Calculated properties

Formula	Symmetry	Case	Functional	Remark	Magnetization M [Bohr magnetons per atom]
Pd6CoAl2	Fmmm	-1% biaxial strain in the (001) plane	DFT (r2SCAN)	doubtful: the cells may be in different spin or electronic states, so their differences needn't come from the stated change	0.27
Ti3Cu4	I4/mmm	+2.4% biaxial strain in the (001) plane	DFT (PBEsol)	-	0.04
tetragonal Ir₃MnLa₂As₄	P4̄m2, no. 115	-	DFT (r2SCAN)	-	0.39
La4TiPS2	P2/m	-	DFT (r2SCAN)	-	0.44
monoclinic CdVBr₄	C2/m, no. 12	parallel magnetic moments	HSE06+D3(BJ)	-	0.50
tetragonal MnRbSe₂	I4̄m2, no. 119	-	SCAN	-	1.00
trigonal VLiKF₆	P312, no. 149	-	hybrid DFT (HSE06)	-	0.11
tetragonal Ga₂Ni₄FeMn	P4/mmm, no. 123	uniaxially strained by +3% along [001], zero transverse strain	DFT (PBEsol)	-	0.92
tetragonal GaNiCo₂	P4/mmm, no. 123	udud magnetic order	DFT (PBEsol)	-	0.00
tetragonal Co₅V₄Mg	P4/mmm, no. 123	-	LAK	-	0.73
orthorhombic Co₅IrMo₂	Amm2, no. 38	[010], [100] shear strain component = +1.5%	SCAN	-	0.49
cubic AlCr	Fd3̄m, no. 227	under biaxial strain of +1.5% in the (110) plane	DFT (LDA)	-	0.00